tetragonal GaNaO4V (space group I-4) was studied in OFR2, where its total magnetic moment per atom equals 0.14 μB per atom.
Within SOGGA, orthorhombic Fe2Re2ScTi (space group Imm2) is found to have a total magnetic moment per atom of 0.45 μB per atom.
Within DFT (PBEsol), tetragonal Mn3Pt2 (space group P4/mmm) (+1% uniaxial strain along [100]) (remark: not the ground state; doubtful) is found to have a total magnetic moment per atom of 1.79 μB per atom.
Eu2CdBi2 (space group Cmc21) was studied in DFT (PBEsol), where its total magnetic moment per atom equals 2.79 μB per atom.
Heusler AlCo2Ti was studied in r2SCAN meta-GGA, where its total magnetic moment per atom equals 0.25 μB per atom. Experiment gives it a saturation moment per atom of 0.175 μB (L2_1).
CrAg3S4 (space group P-43m) was studied in PBEsol+SOC, where its total magnetic moment per atom equals 0.14 μB per atom.
orthorhombic As4Ba2Co3Ir (space group C222) was studied in BLYP, where its total magnetic moment per atom equals 0.15 μB per atom.
monoclinic Ag2InO4Ti (space group C2/m) (on the lattice of Ag2CrInO4) was studied in N12, where its total magnetic moment per atom equals 0.00 μB per atom.
Within r2SCAN+SOC, cubic CoTa2W (space group Fm-3m) is found to have a total magnetic moment per atom of 0.28 μB per atom.
tetragonal GaInMnTe4 (space group I-4) was studied in DFT (PBEsol) (remark: not the ground state), where its total magnetic moment per atom equals 0.71 μB per atom.
Within r2SCAN+rVV10, CdI2-type I2V (space group P-3m1) (+3% uniaxial strain along [1-100], other dimensions held) is found to have a total magnetic moment per atom of 1.00 μB per atom.
Within DFT (PBEsol), rhombohedral Al3VZr2 (space group R-3m) (+1.2% uniaxial strain along [0001]) is found to have a total magnetic moment per atom of 0.06 μB per atom.
tetragonal Fe2Na2OTe2 (space group I4/mmm) (on the lattice of Na2Fe2OSe2) was studied in r2SCAN meta-GGA, where its total magnetic moment per atom equals 1.14 μB per atom.
IrCrO4 (space group Cmmm) was studied in HSE06 hybrid DFT (remark: doubtful), where its total magnetic moment per atom equals 0.17 μB per atom.
rhombohedral LiS2Sm (space group R-3m) was studied in PBEsol+U+SOC, where its total magnetic moment per atom equals 1.24 μB per atom.
tetragonal Mg2Mn2SeTe3 (space group P-4m2) (on the lattice of Mg2Zn2SeTe3) was studied in AM05, where its total magnetic moment per atom equals 1.25 μB per atom.